DFT results

Task: estimate the PET-OMAD-S (machine-learned potential) result for a (10-11) slab of metallic silver (Ag) (space group R-3m) (12.3 Å film).
Answer: surface energy 1.02 J/m2
Experiment gives Ag (Fm-3m) a mean surface energy of 1.13 J/m².

Task: estimate the PBE result for the (0001) surface of Mn3Ge (space group P63/mmc) (8.3 Å film).
Answer: surface energy 1.87 J/m2

Task: estimate the PBEsol result for the (001) surface of WMo2 (space group Fmmm) (6.7 Å film).
Answer: surface energy 3.25 J/m2

Task: estimate the PBE result for the (11-20) surface of CdZn4Se5 (space group R3m) (6.2 Å film).
Answer: surface energy 0.31 J/m2

Q: What does PBE give for a (10-10) slab of osmium (Os) (space group P6_3/mmc) (11.9 Å film)?
A: The surface energy is 3.43 J/m2.

Q: What does revPBE+D3(BJ) give for a (1 0 0)-oriented In3PAsSb surface (space group Imm2) (10.9 Å film) (remark: doubtful: it includes the strain energy of another functional's geometry)?
A: The surface energy is 0.75 J/m2.

Q: What does PBE give for a (10-10)-oriented Ti3CN2 surface (space group P-3m1) (5.2 Å film)?
A: The surface energy is 2.96 J/m2.

Task: estimate the PET-OMat-S (machine-learned potential) result for a (1 0 0)-oriented Cd2Hg2ZnS5 surface (space group Imm2) (8.1 Å film).
Answer: surface energy 0.26 J/m2

Task: estimate the PBE result for the (0001) surface of Mg3Au (space group P63/mmc) (17.0 Å film).
Answer: surface energy 0.87 J/m2

Task: estimate the SevenNet-0 (machine-learned potential) result for a (11-20)-oriented TlPb surface (space group R-3m) (10.3 Å film).
Answer: surface energy 0.17 J/m2

Q: What does r2SCAN give for the (001) surface of TiAl2 (space group I41/amd) (18.1 Å film) (remark: doubtful: it includes the strain energy of another functional's geometry)?
A: The surface energy is 1.71 J/m2.

Task: estimate the LAK result for the (110) surface of Cd3SSe2 (space group Cmc21) (8.5 Å film) (remark: doubtful: it includes the strain energy of another functional's geometry).
Answer: surface energy 0.40 J/m2

Q: What does MEAM (force field) give for a (3 1 1)-oriented body-centered cubic vanadium metal surface (4.1 Å film)?
A: The surface energy is 2.51 J/m2.
As measured, V (bcc, Im-3m) has a mean surface energy of 2.5 J/m².

Q: What does r2SCAN give for the (010) surface of AlGa2As3 (space group Cmc21) (10.4 Å film)?
A: The surface energy is 0.67 J/m2.

Q: What does LDA give for the (100) surface of Ca4Bi2O (space group I4/mmm) (7.1 Å film) (remark: doubtful: it includes the strain energy of another functional's geometry)?
A: The surface energy is 1.13 J/m2.

Q: What does PBE give for the (001) surface of rock-salt PbSe (space group Fm-3m) (18.5 Å film) (remark: doubtful: it includes the strain energy of another functional's geometry)?
A: The surface energy is 0.17 J/m2.

Task: estimate the PBE result for the (110) surface of HfReS2Te2 (space group Imm2) (10.5 Å film).
Answer: surface energy 0.33 J/m2

Q: What does LDA give for the (10-10) surface of Li2ZrF6 (space group P-31m) (12.9 Å film) (remark: doubtful: it includes the strain energy of another functional's geometry)?
A: The surface energy is 0.54 J/m2.

Q: What does PBEsol give for a (1 0 0) slab of strontium magnesium tungstate (Sr2MgWO6) (space group I4/m) (11.1 Å film)?
A: The surface energy is 1.40 J/m2.

Q: What does PBEsol give for a (11-20)-oriented CdSnPAs surface (space group R3m) (4.2 Å film)?
A: The surface energy is 0.38 J/m2.

Q: What does PBEsol give for a (1 1 0)-oriented InSn surface (space group P4/mmm) (11.7 Å film) (remark: doubtful: it includes the strain energy of another functional's geometry)?
A: The surface energy is 0.56 J/m2.

Q: What does r2SCAN give for a (0 1 0)-oriented Ga3P2As surface (space group Imm2) (17.5 Å film) (remark: doubtful: it includes the strain energy of another functional's geometry)?
A: The surface energy is 0.91 J/m2.

Task: estimate the PBE+D3(BJ) result for a (0 1 0)-oriented nitrate of potash-IV surface (10.6 Å film) (remark: doubtful: it includes the strain energy of another functional's geometry).
Answer: surface energy 0.40 J/m2

Q: What does MACE-MPA-0 (machine-learned potential) give for a (1 0 0)-oriented TaV surface (space group Cmmm) (8.0 Å film)?
A: The surface energy is 2.52 J/m2.

Q: What does PBEsol give for a (1 0 0) slab of tungsten diphosphide (WP2) (space group Cmc2_1) (9.5 Å film)?
A: The surface energy is 2.65 J/m2.

Task: estimate the MACE-MPA-0 (machine-learned potential) result for a (0 1 0)-oriented GeCSi6 surface (space group Cm) (9.1 Å film).
Answer: surface energy 1.03 J/m2

Task: estimate the PBE result for a (10-10)-oriented hexagonal manganese monotelluride surface (7.3 Å film) (remark: not the ground state).
Answer: surface energy 0.39 J/m2

Q: What does LDA give for a (0 1 0)-oriented W2GeSi3 surface (space group Amm2) (9.1 Å film) (remark: doubtful: it includes the strain energy of another functional's geometry)?
A: The surface energy is 2.42 J/m2.

Task: estimate the MACE-MPA-0 (machine-learned potential) result for the (11-20) surface of NiAs-type ZrTe (space group P63/mmc) (7.4 Å film).
Answer: surface energy 0.79 J/m2

Q: What does r²SCAN+D4 give for a (10-10)-oriented wurtzite gallium mononitride surface (11.0 Å film) (remark: doubtful: it includes the strain energy of another functional's geometry)?
A: The surface energy is 2.11 J/m2.

Task: estimate the PBE result for a (11-20)-oriented wurtzite aluminium nitride surface (space group P6_3mc) (9.4 Å film).
Answer: surface energy 2.22 J/m2

Q: What does PBE give for a (0 1 0)-oriented BaCa5 surface (space group C2/m) (12.0 Å film)?
A: The surface energy is 0.51 J/m2.